DFT results

formula	case	theory	remark	result
bare (-111) surface of monoclinic HfO$_{2}$	Si atom (in SiH3; bonded to 3 H, and to O of the surface) of reacted SiH3Cl (split into SiH3 (on O) and Cl (on Hf)), surface concentration Γ = 0.76 nm⁻²	r²SCAN on r²SCAN+rVV10 geometries	other products may be lower	ground-state partial charge on Si from Bader analysis 2.77 e; final-state Bader charge of Si, including the core-hole charge 2.15 e; screening electrons gained by the adsorbate with the core hole (Bader count, which overstates charge transfer) 0.30
bare (0001) face of beta-Si$_{3}$N$_{4}$	surface Si atom (bonded to 3 N, and to C of the adsorbate; 0.2 Å below the adsorbate-free surface's top heavy atom; one of 2 alike) beside reacted SiH3(NiPr2) (split into C6H14NSi (on N and Si), H (on Si) and 2 × H (on N)), surface concentration Γ = 0.67 nm⁻²	r²SCAN on r²SCAN+rVV10 geometries	the surface is metastable, as it has a lower form; other products may be lower	ground-state partial charge on Si from Bader analysis 2.97 e; final-state Bader charge of Si, including the core-hole charge 2.55 e